Simulation summary

TiSi2 (titanium silicide) in Fddd, Ru randomly substituted for Ti, c = 6.2/100 per lattice site, or 19% relative to Ti sites only; GGA-PBEsol; ρ_calc 4.66 g/cm^3; volumetric strain with respect to the ideal crystal with an equal number of sites (error bar of at least 0.5 percentage points) -1.9 %
monoclinic (P21/c) ZrO2 with Ga on 3.12% of the cation sites and V on 3.12% of the cation sites, stress-free, one quasi-random Zr30GaVO64 cell; r2SCAN+rVV10; mass density ρ 5.764 g/cm^3; effective frequency of the polar phonons 341 cm-1